{"formula": "NiFe₃As₂", "sg": "Pm", "xc": "r2SCAN meta-GGA", "maximum atomic magnetic moment μ_max [Bohr magnetons]": 3.02, "volume magnetization μ0M [T]": 0.00, "abs((N_↑ − N_↓)/(N_↑ + N_↓)) at EF [%]": 0.0, "energy gain of the FM state over the most stable alternative spin configuration [meV per magnetic atom]": -35}
{"formula": "MgO", "sg": "Fm3̄m", "lab value": "density = 3.58 g/cm³ (periclase, 298 K), cohesive energy = 242 kcal/mol (heat of vaporization)", "xc": "r²SCAN+rVV10", "calculated density [g/cm³]": 3.63, "cohesion energy [eV/atom]": 5.36}
{"formula": "BaMnO2", "sg": "R-3m", "xc": "r²SCAN+U", "volume [Å^3/atom]": 15.4}
{"formula": "CrInMnS₄", "sg": "Imma", "xc": "r2SCAN meta-GGA", "maximum atomic magnetic moment μ_max [Bohr magnetons]": 4.16, "volume magnetization μ0M [T]": 0.00, "energy gain of the FM state over the most stable alternative spin configuration [meV per magnetic atom]": -12}